Calculated properties

r2SCAN shifted to the HSE06 gap gives BaReO4F (space group C2/m) a direct absorption onset at α = 1 μm⁻¹ of 5.58 eV, a computed absorption onset energy minus bandgap of 0.05 eV, a direct absorption onset at α = 10 μm⁻¹ of 5.66 eV, a 589 nm absorption coefficient due to k-conserving transitions of 0.00 per μm and a limiting efficiency of a 0.5-micrometre-thick solar cell based on the direct absorption spectrum of 0.0 %. r2SCAN+rVV10 shifted to the HSE06 gap predicts that Bi5O7F (space group C2/m) has a direct absorption onset at α = 1 μm⁻¹ of 3.53 eV, a computed absorption onset energy minus bandgap of 0.28 eV, a direct absorption onset at α = 10 μm⁻¹ of 3.78 eV, a 589 nm absorption coefficient due to k-conserving transitions of 0.00 per μm and a limiting efficiency of a 0.5-micrometre-thick solar cell based on the direct absorption spectrum of 1.0 %. r2SCAN shifted to the HSE06 gap gives MgScRhO4 (space group Imma) a direct absorption onset at α = 1 μm⁻¹ of 3.64 eV, a computed absorption onset energy minus bandgap of 0.78 eV, a direct absorption onset at α = 10 μm⁻¹ of 4.19 eV, a 589 nm absorption coefficient due to k-conserving transitions of 0.00 per μm and a limiting efficiency of a 0.5-micrometre-thick solar cell based on the direct absorption spectrum of 0.8 %. r2SCAN shifted to the HSE06 gap+SOC gives Rb₂TlCl₃ (space group Immm) a direct absorption onset at α = 1 μm⁻¹ of 4.50 eV, a computed absorption onset energy minus bandgap of 0.08 eV, a direct absorption onset at α = 10 μm⁻¹ of 4.52 eV, a 589 nm absorption coefficient due to k-conserving transitions of 0.00 per μm and a limiting efficiency of a 0.5-micrometre-thick solar cell based on the direct absorption spectrum of 0.0 %. r2SCAN shifted to the HSE06 gap predicts that BiScO₃ (space group R3c) has a direct absorption onset at α = 1 μm⁻¹ of 4.36 eV, a computed absorption onset energy minus bandgap of 0.07 eV, a direct absorption onset at α = 10 μm⁻¹ of 4.48 eV, a 589 nm absorption coefficient due to k-conserving transitions of 0.00 per μm and a limiting efficiency of a 0.5-micrometre-thick solar cell based on the direct absorption spectrum of 0.0 %. r2SCAN+U shifted to the HSE06 gap predicts that MnGa₂O₄ (space group I4̄) has a direct absorption onset at α = 1 μm⁻¹ of 3.21 eV, a computed absorption onset energy minus bandgap of 0.22 eV, a direct absorption onset at α = 10 μm⁻¹ of 5.07 eV, a 589 nm absorption coefficient due to k-conserving transitions of 0.00 per μm and a limiting efficiency of a 0.5-micrometre-thick solar cell based on the direct absorption spectrum of 3.0 %. r2SCAN+rVV10 shifted to the HSE06 gap gives CsAgYBr₅ (space group C2/c) a direct absorption onset at α = 1 μm⁻¹ of 4.41 eV, a computed absorption onset energy minus bandgap of 0.26 eV, a direct absorption onset at α = 10 μm⁻¹ of 4.80 eV, a 589 nm absorption coefficient due to k-conserving transitions of 0.00 per μm and a limiting efficiency of a 0.5-micrometre-thick solar cell based on the direct absorption spectrum of 0.0 %. r2SCAN shifted to the HSE06 gap predicts that SrGeSeO₆ (space group P3̄1c) has a direct absorption onset at α = 1 μm⁻¹ of 5.21 eV, a computed absorption onset energy minus bandgap of 0.34 eV, a direct absorption onset at α = 10 μm⁻¹ of 5.67 eV, a 589 nm absorption coefficient due to k-conserving transitions of 0.00 per μm and a limiting efficiency of a 0.5-micrometre-thick solar cell based on the direct absorption spectrum of 0.0 %.